Formula, Space group, System, Theory, Remark, Result
B19 MoIr, Pmma, -, hybrid DFT (HSE06), without LO-TO splitting, highest optical phonon frequency at Γ 226 cm⁻¹
rhombohedral Hg7S5Se2, "R3m, No. 160", in the unit cell of Cd7S5Se2, DFT-PBEsol, -, theoretical band gap Eg 0.00 eV
monoclinic SnZrHfS6, "Cm, No. 8", +2% biaxial strain parallel to (001), r2SCAN+D3(BJ), -, "strain energy 8.856 meV per atom; average in-plane normal stress (+ tensile, − compressive) 3.007 GPa"
KLiBe2Sb2, P-3m1, -, DFT-PBEsol, -, average electron effective mass 0.40 mₑ
tetragonal Al4Ni5Ti, "P4/mmm, No. 123", -, DFT (LDA), -, density of states within about 0.2 eV of the Fermi energy 0.673 states/eV per atom
tetragonal NbTiLa2Ge2, "P-4m2, No. 115", +2% biaxial strain parallel to (001), r2SCAN+D3(BJ)+SOC, -, "density of states within about 0.2 eV of the Fermi energy 0.933 states/eV per atom; strain energy 7.034 meV per atom; average in-plane normal stress (+ tensile, − compressive) 2.155 GPa"
monoclinic PtPdRb4Se4, "C2/m, No. 12", -, DFT (r2SCAN), -, mass per unit volume 5.389 g/cm³; mean nearest-neighbor separation 2.897 Å; lattice parameter a 10.85 Å; b-axis length 7.656 Å; lattice constant c 7.599 Å; β angle of the conventional unit cell 110.5 degrees
Ga6P2AsSb3, P3m1, -, DFT (r2SCAN), without LO-TO splitting, highest optical phonon frequency at Γ 354 cm⁻¹